Calculated properties

Formula  Symmetry  System  Method  Result
Nb8ScY7O32  C2  -  r²SCANh  magnetic moment 0.00 μB per atom
InRhHo  P-62m  -  r²SCAN  modulus of rigidity 32 GPa; Young's modulus E 88 GPa
Ba3AsP2  P-62m  -  r²SCAN+rVV10  hydrogenic donor ionization energy ED 43.4 meV; orbit radius of a donor electron in the hydrogenic model 12.5 Å; static permittivity εs in the screened Coulomb potential of a point charge 13.3
CaFe2O4-type In2SrO4  -  -  r²SCAN for the defects, against the other code's G0W0 band edges  p-type pinning level above the G0W0 valence band edge 1.26 eV; E_CBM(G0W0) − EF at the n-type doping limit -0.50 eV
Cs2Te3  Cmc21  -  r²SCAN+rVV10  B0 14 GPa
Na4AsO5H  Pnma  -  r²SCAN+rVV10  magnetic moment 0.00 μB per atom
Sc15InW16N48  R3  -  r²SCANh  volume 11.5 Å3/atom
TiTa2C3  Immm  dilute Si solute  r²SCAN  dissolution energy of silicon 2.17 eV; solution energy of Si at the solubility limit 2.77 eV; relaxation volume of the Si solute -2.2 Å3